Simulation summary

| Formula | Symmetry | Case | Functional | Remark | Largest atomic spin magnetic moment [μB] |
|---|---|---|---|---|---|
| monoclinic CaV$_{2}$O$_{5}$ | P2$_{1}$/m | - | r²SCAN+D3(BJ) | - | 0.765 |
| trigonal Ba$_{3}$MgFe$_{2}$O$_{9}$ | P$\bar{3}$m1 | - | AM05+U | - | 2.867 |
| monoclinic SrMnZrN$_{3}$ | P2$_{1}$/m | (110) slab, film thickness 9.0 Å | DFT-HSE06 | - | 2.488 |
| cubic Cs$_{2}$NaCrF$_{6}$ | Fm$\bar{3}$m | - | r²SCAN+rVV10 | - | 2.556 |
| monoclinic Na$_{2}$Li$_{2}$NpO$_{5}$ | Cm | (010) slab, film thickness 6.7 Å | HSE12s | - | 1.083 |
| rhombohedral NiF$_{3}$ | R$\bar{3}$ | (11$\bar{2}$0) slab, film thickness 7.2 Å | DFT-r2SCAN | - | 0.946 |
| tetragonal Cs$_{2}$VF$_{4}$ | I4/mmm | (001) slab, film thickness 7.3 Å | DFT-PBEsol | not the ground state; doubtful: the k-mesh, or the interpolation on it, may be too coarse | 2.291 |
| trigonal TaMo$_{3}$Se$_{6}$Te$_{2}$ | P3m1 | chlorine atom occupying a selenium lattice site (site 1 of 6), sublattice concentration 1/18 | r²SCAN+rVV10 | - | 0.378 |
| cubic TiMnRuSi | F$\bar{4}$3m | neutral carbon in an interstitial position, 32 atoms per supercell | DFT-r2SCAN | doubtful | 2.255 |
| perovskite SmRhO$_{3}$ | - | - | sX-LDA | - | 4.842 |
| monoclinic CaMnF$_{6}$ | C2/m | (100) slab, film thickness 7.8 Å | DFT-HSE06 | doubtful: the result may have an error that comes from the set-up or the analysis | 2.582 |
| Mn2NiO8 | P-3 | sheet, 3 layers | DFT-HSE06 | - | 1.635 |
| trigonal KLiRhF$_{6}$ | P312 | - | GAM | - | 0.690 |
| monoclinic SrB$_{2}$S$_{4}$ | Cc | bismuth atom occupying a sulfur lattice site (site 2 of 4), sublattice concentration 1/24 | DFT-PBEsol | doubtful: the result may have an error that comes from the set-up or the analysis | 0.177 |
| rhombohedral Rb$_{2}$MnHgCl$_{6}$ | R$\bar{3}$ | - | DFT-PBEsol | not the ground state | 4.317 |
| trigonal MgCd$_{4}$ZnTe$_{6}$ | P3m1 | thallium atom occupying a cadmium lattice site (site 3 of 4), sublattice concentration 1/12 | r²SCANh | - | 0.170 |